First-principles data

## RbSrCl3 (space group Pnma), (001) surface, 7.6 Å film
hybrid DFT (HSE06) results
conduction band minimum below the vacuum level: 1.75 eV